Task: estimate the a mean-field microkinetic model on r2SCAN+rVV10//rev-vdW-DF2 (worse than guessing on published processes) result for thermal ALD of Ru on Ru(0001) from Ru(CH2CHCHCH2)(CO)3, then CH3CH2I, then H2 (doses: 10 Pa for 2 s then 100 Pa for 10 s then 100 Pa for 10 s, with 5 s purges) (remark: this model missed its lab check; the precursor already loosens a ligand as it lands; the model has no sink for the precursor's carbon, so any that stays limits growth; no growth of Ru, with solid C favoured; that may be false, as this functional puts deposition too far uphill).
Answer: net growth per cycle of ruthenium at a deposition temperature of 200 °C 0.00 atoms/nm² and net growth per cycle of ruthenium at a deposition temperature of 300 °C 0.00 atoms/nm²